Compound  Symmetry  Case  Functional  Average outward displacement of the defect's nearest neighbors [Å]  Greatest distance moved by any host atom [Å]
BP  Imm2  neutral B-on-P antisite, under -1.2% of biaxial strain in the (110) plane, 32-atom cell  PBEsol  -0.141  0.141
Bi2SbTe3  P3m1  neutral Sb-on-Bi antisite (site 4 of 4), 36-atom cell  PBE+D3(BJ)  -0.058  0.059
ordered W<sub>0.5</sub>Mo<sub>0.5</sub>Ge<sub>0.5</sub>Si<sub>1.5</sub>  P2<sub>1</sub>/m, #11  point defect Si<sub>W</sub> (q = 0), calculated in a cell of 24 atoms  PBE  0.032  0.208
Na2CuTiS4  P-6m2  neutral Cu vacancy, 32-atom cell  PBEsol  0.163  0.178
ordered CdIn<sub>0.5</sub>Ga<sub>1.5</sub>O<sub>4</sub>  R-3m, #166  point defect Cd<sub>Ga</sub> (q = 0), calculated in a cell of 28 atoms  PBE  0.173  0.214
ordered Ge<sub>1.5</sub>Si<sub>1.5</sub>N<sub>4</sub>  R3, #146  point defect V<sub>Ge</sub> (q = 0), calculated in a cell of 28 atoms  PBE  0.013  0.116
Li<sub>3</sub>TaO<sub>4</sub>  Pmn2<sub>1</sub>, #31  point defect V<sub>Ta</sub> (q = 0), calculated in a cell of 32 atoms  PBEsol  -0.539  1.716
α-CaAlF5  C2/c  neutral Al vacancy, 28-atom cell  PBE  0.084  0.494
CsRbSnI6  F-43m  neutral Rb-on-Cs antisite, 36-atom cell  PBEsol  -0.020  0.020
HfTi<sub>2</sub>GeO<sub>8</sub>  C222, #21  point defect V<sub>O</sub> (q = 0) (next to 1 Hf and 2 Ti), calculated in a cell of 36 atoms  PBEsol  0.069  0.105
ordered CdS<sub>0.75</sub>Se<sub>0.25</sub>  Pmm2, #25  point defect V<sub>Cd</sub> (q = 0) (next to 4 S), calculated in a cell of 32 atoms  r2SCAN  -0.059  0.104
BaSi<sub>6</sub>N<sub>8</sub>O  Imm2, #44  point defect V<sub>Si</sub> (q = 0) (next to 3 N and 1 O), calculated in a cell of 32 atoms  r2SCAN  0.092  0.193
Mg<sub>2</sub>TiGeO<sub>6</sub>  R3, #146  point defect V<sub>Mg</sub> (q = 0) (site 2 of 2), calculated in a cell of 40 atoms  r2SCAN  0.108  0.116
TiIrO<sub>4</sub>  Cmmm, #65  point defect Ti<sub>Ir</sub> (q = 0), calculated in a cell of 24 atoms  PBEsol  -0.016  0.057
Sc4Co7Ge6  Im-3m  neutral Ge vacancy, 34-atom cell  LDA  0.021  0.178
BaZnAsF  P4/nmm, #129  point defect V<sub>Ba</sub> (q = 0), calculated in a cell of 32 atoms  r2SCAN  0.254  0.255